Computed values

Q: What does PBEsol give for Ba4Cd2BiAsSb2 (Pm) (remark: doubtful: the gap is so narrow that the bands may be inverted)?
A: The hole mass (harmonic mean over directions) is 0.249 m_e.

Q: What does r2SCAN+rVV10 give for Zr3Se4TeS (Cm)?
A: The hole mass (harmonic mean over directions) is 0.275 m_e.

Task: estimate the r²SCAN result for MgAs2O6 (C2/m).
Answer: hole mass (harmonic mean over directions) 2.853 m_e

Q: What does r²SCAN give for PbLaAuSeTe2 (Cmcm)?
A: The hole mass (harmonic mean over directions) is 0.529 m_e.

Task: estimate the rMS-RPBEl result for CsLuO2 (P63/mmc).
Answer: hole mass (harmonic mean over directions) 1.284 m_e

Task: estimate the LDA result for Cd2Mg3ZnTe6 (P1).
Answer: hole mass (harmonic mean over directions) 0.253 m_e

Task: estimate the SG4 result for Ba3TaN3 (Cmcm).
Answer: hole mass (harmonic mean over directions) 0.736 m_e

Task: estimate the LDA result for Pb4MgTeSe4 (I4/m).
Answer: hole mass (harmonic mean over directions) 0.276 m_e

Q: What does r2SCAN+D3(BJ) give for SrOF (C2/m) (remark: doubtful)?
A: The hole mass (harmonic mean over directions) is 9.225 m_e.

Q: What does BEEF-vdW give for PbB2O3F2 (P31m)?
A: The hole mass (harmonic mean over directions) is 2.022 m_e.

Task: estimate the EV93 result for Rb2CdI3Cl (Immm) (remark: doubtful).
Answer: hole mass (harmonic mean over directions) 1.516 m_e

Task: estimate the optB88-vdW result for FrTlInCl3 (Cmmm).
Answer: hole mass (harmonic mean over directions) 0.722 m_e

Q: What does rev-vdW-DF2 give for Ge2Sb2S2Te3 (R3m)?
A: The hole mass (harmonic mean over directions) is 0.966 m_e, the shear modulus (Hill average) is 16.52 GPa, the Young's modulus (Hill average) is 42.67 GPa, the elastic constant C11 is 68.11 GPa and the elastic constant C12 is 31.14 GPa.

Task: estimate the HSE06 result for Ba3Sr2CaSi2Cl4 (C2).
Answer: hole mass (harmonic mean over directions) 0.417 m_e and energy of mixing from Ba2SrSiCl2 and SrCa2SiCl2 in the Immm structure 2.914 meV/atom

Task: estimate the PBEsol result for CaP2O6 (C2/m).
Answer: hole mass (harmonic mean over directions) 2.203 m_e

Task: estimate the PBEsol result for LaAuS2 (P21/m) (remark: doubtful).
Answer: hole mass (harmonic mean over directions) 0.397 m_e

Task: estimate the SCAN+rVV10 result for Cd6Te5Se (Cm).
Answer: hole mass (harmonic mean over directions) 0.190 m_e

Q: What does WC give for Cd2La2CuAgP4 (Cm) (remark: doubtful: the gap is so narrow that the bands may be inverted)?
A: The hole mass (harmonic mean over directions) is 0.269 m_e.

Task: estimate the MS1 result for Rb2TiBr2Cl4 (I4/mmm) (remark: doubtful).
Answer: hole mass (harmonic mean over directions) 1.602 m_e

Task: estimate the optB86b-vdW result for Sc2SiGeO7 (Cm) (remark: doubtful).
Answer: hole mass (harmonic mean over directions) 2.878 m_e

Task: estimate the PBEsol+D3(BJ)+SOC result for Ga2AlPAs2 (I-4m2).
Answer: hole mass (harmonic mean over directions) 0.165 m_e

Q: What does vdW-DF3-opt2 give for Na2AuBr (Fm-3m)?
A: The hole mass (harmonic mean over directions) is 0.336 m_e, the shear modulus (Hill average) is 9.30 GPa, the Young's modulus (Hill average) is 24.74 GPa, the elastic constant C11 is 56.65 GPa and the elastic constant C12 is 8.08 GPa.

Q: What does PBEsol give for Pb2AlNbO6 (Fm-3m)?
A: The hole mass (harmonic mean over directions) is 0.421 m_e, the shear modulus (Hill average) is 95.57 GPa, the Young's modulus (Hill average) is 244.7 GPa, the elastic constant C11 is 292.0 GPa, the elastic constant C12 is 132.4 GPa and the elastic constant C44 is 107.8 GPa.

Q: What does LDA give for Sr2Pb4Te5S (C2/m)?
A: The hole mass (harmonic mean over directions) is 0.174 m_e.